Computed values

Formula	Space group	Case	Theory	Remark	Result
Pd in place of one Ni atom 1.4 Å below the Al-terminated NiAl(100) surface	-	-	rev-vdW-DF2	this method missed its lab check on pure metals	E_seg (vs. equivalent site 4.3 Å deep, negative when this site is preferred) -0.02 eV
monoclinic HfO2	-	Nb–F complex (NbHf–FO), energetically preferred configuration in each charge state	r2SCAN	not checked against measurements	Ω_rel for q = +1 with EF at the valence-band maximum -1.4 Å^3; relaxation volume in charge state +1 with the Fermi level at the conduction band minimum -0.5 Å^3
bare MgO(100)	-	Cl atom (in Cl3Si; bonded to Si, and to Mg of the surface; Cl-Si 2.19 Å, Cl-surface Mg 2.67 Å; one of 2 alike) of the adsorbed product of the step Si2Cl6 → SiCl3* + SiCl3* (SiCl3 = trichlorosilyl), coverage 0.71 per nm²	HSE06 ΔSCF on r2SCAN+rVV10 geometries	its lab check passed, but had no case like this; the product may have lower forms	Cl 2p3/2 core ionization energy (relative to the vacuum level of the surface with no adsorbate, calibrated using one experimental peak) 203.17 eV
Mo	Im-3m	randomly placed Ar atoms on Mo sites, 3.0 per 100 lattice sites	PBEsol	-	Fermi-level DOS per atom 0.59 states/(eV atom)
polar orthorhombic (Pca21) Hf0.5Zr0.5O2 with C on 1.56% of the anion sites and compensating vacancies on 1.56% of the O sites	-	stress-free, one quasi-random Hf16Zr16CO62 cell, uniform polarization reversal with oxygen crossing the cation planes, through Pbcm	LDA	the same calculation in r2SCAN+rVV10 missed its lab check; real films switch at far lower fields	intrinsic Ec from the steepest slope of the path (forward) 17.8 MV/cm; backward intrinsic coercive field (maximum-slope estimate from the switching path) 18.5 MV/cm
near-interfacial O_i defect in an a-HfO2/a-Al2O3 stack	-	0.1 Å into the amorphous Al2O3 from interface 2, bonded to 1 Al + 2 Hf + 1 O at charge 0, bonded to 1 Al + 2 Hf at charge -2, Fermi level at the VBM of amorphous HfO2, against O2 molecules	r2SCAN	one site in one model; not checked against measurements	E^f (q = -2) 2.51 eV
initially bare wurtzite ZnO(10-10), then modified (O replaced by 2 Cl: 4.5 per nm²)	-	recoil ejection of ZnCl from the surface, kick along the outward normal to the group ZnCl as a whole with ligands that it shared with its neighbours, which has 1 Zn-O, 2 Zn-Cl and 1 Cl-Zn bonds to the surface and whose Zn lies 1.23 Å below the highest atom, 1.34 nm² cell at 0 K	r2SCAN	not checked against measurements	energy cost of removing a neutral ZnCl group with both fragment and surface held rigid 6.34 eV
Ni2Si	Pnma	Ir interstitial migration, c > a > b	r2SCAN	-	Q_Bader(Ir), lowest-energy state -1.54 e; local magnetic moment on Ir in the most stable configuration 0 μ_B; ΔV_rel (ground state) 22.4 Å^3; closest Ir-Si contact in the lowest-energy structure 2.36 Å; closest Ir-Ni contact in the lowest-energy structure 2.65 Å
HfO2 (polar orthorhombic, No. 29) doped with Mg and Ta on 6.25% and 12.5% of the cation sites respectively	-	fully relaxed, one Hf26Ta4Mg2O64 SQS, uniform shift-across (SA) switching path through Pbcm, O passing through the cation planes	LDA	not checked against measurements	activation barrier for ferroelectric switching 165.2 meV per formula unit; end-point energy difference of the switching path (final minus initial) at fixed dopant arrangement 3.9 meV per formula unit; half the switched polarization along c 69.3 μC/cm²
Al substituting for Ni at the Σ3 (111)[1-10] symmetric tilt boundary in fluorite NiSi2	-	preferred segregation site, areal solute density 1/0.88 nm⁻²	r2SCAN	-	smallest Al-Ni spacing around the Al solute 2.43 Å; smallest Al-Si spacing around the Al solute 2.50 Å; Bader charge on the Al solute atom 1.90 e; Voronoi volume VV of solute Al 17.3 Å^3
a free-standing (-201) film of 6 cation layers cut from β (C2/m) Ga2O3	-	indexed on a 12.2 × 3.0 × 5.8 Å cell, 2×1 cell, with 1 × (O replaced by 2 Cl) on each face per 45 Å² cell	r2SCAN+rVV10	not checked against measurements	cation layer 1 effective coordination number (layers numbered from the surface, mean of top and bottom) 4.5; cation layer 2 effective coordination number (layers numbered from the surface, mean of top and bottom) 4.9; cation layer 3 effective coordination number (layers numbered from the surface, mean of top and bottom) 4.9
AlAs(110) (clean surface)	-	reaction H2S(g) → SH* + H* (dissociative adsorption; SH goes to the Al atom and H to the As atom) at two bonded surface atoms (bare Al and bare As), 1.36 nm² supercell	r2SCAN+rVV10	-	ZPE(TS) − ZPE(adsorbed reactants) -0.10 eV; vibrational zero-point contribution to the saddle-point energy relative to the reactants at infinite separation -0.03 eV; zero-point energy correction to the adsorption energy before reaction 0.07 eV; zero-point correction to the reaction energy from the separated reactants to the product 0.04 eV
low-density non-crystalline InGaZnO4 (mass density 5.24 g/cm³)	-	O atom (of a hydroxyl; neighbours Zn at 2.00 Å (which has 4 O), Zn at 2.06 Å (4 O), Zn at 2.11 Å (4 O); H at 0.987 Å; 0.99 Å from the defect) at interstitial H (charge +1; as a hydroxyl; nearest metals Zn at 2.4 Å, Zn at 2.4 Å, Zn at 2.7 Å, In at 2.8 Å and Ga at 2.9 Å), broadening of 1 eV, energy axis shifted so the ZnO peak matches experiment	LAK with a full core hole on r2SCAN geometries	not checked against measurements; a learned potential made the glass; includes a lasting rearrangement of the glass	O K-edge XANES peak height (absolute cross section, peak 1 of 3) 1.10 Mb; oxygen K-edge photoabsorption cross section at peak 2 of 3 1.24 Mb; photoabsorption cross-section σ at the 3rd of 3 O K-edge peaks 1.24 Mb
Hf(CH3)(ads) → Hf(ads) + CH3(ads) on HfN(100) with mixed Hf/N termination	-	-	r2SCAN+rVV10//rev-vdW-DF2	the same calculation in rev-vdW-DF2 missed its lab check	intrinsic activation energy of the surface step, from the adsorbed reactant 1.10 eV
antipolar orthorhombic (Pbca) HfO2 with N on 1.56% of the anion sites and F on 1.56% of the anion sites	-	unstrained Hf32O62NF supercell	LDA	not checked against measurements	calculated electronic band gap (counting any defect levels) 3.76 eV
a-In–Ga–Zn–O with cation ratio In:Ga:Zn = 10:1:1	-	In atom (with a share of the trapped electrons; neighbours O at 2.15, 2.16 and 2.24 Å; nearest metal In at 2.85 Å; 2.09 Å from the defect) at an O vacancy holding one H (charge -1; as H on metal; the missing O was bonded to 3 In and 1 Zn; nearest metals In at 2.1 Å, In at 2.1 Å, Zn at 2.2 Å, In at 2.6 Å and Zn at 3.7 Å)	r2SCAN	not checked against measurements; a learned potential made the glass; it may ionize in a larger cell; metals trap two of the electrons, and in HSE06 such forms are almost never as stable as charge +1; without the cell's charged background, about 0.2 eV higher per unit of positive charge; with the core hole its sign may differ	initial-state In 1s binding energy relative to the average for indium in the defect-free film 0.47 eV; In 1s BE shift (initial state only, same atom, defective minus pristine) -0.18 eV